Simulation summary

Compound & Space group & Method & Remark & ΔE$_{mix}$ vs. Cmcm YCo and Cmcm LuCo [meV per atom] \\
\hline
YLuCo$_2$ & Pm, no. 6 & LDA & doubtful: it includes the strain energy of another functional's geometry & 2.589 \\